crystal  case  theory  share of the mode's kinetic energy (on a Si 1.53 Å from the defect's H)  share of the mode's kinetic energy (on a nearby As, the highest in share of 3 such)  share of the mode's kinetic energy (on a nearby As, the 2nd highest in share of 3 such)  share of the mode's kinetic energy (on a nearby As, the 3rd highest in share of 3 such)
c-BAs  nearest-neighbor H_i–Si_B pair, charge 0, C3v symmetry, local vibrational mode: the 3rd highest of 4, mostly of atoms other than the defect's H, 2-fold degenerate, in a phonon gap  r²SCAN  0.80  0.06  0.06  0.06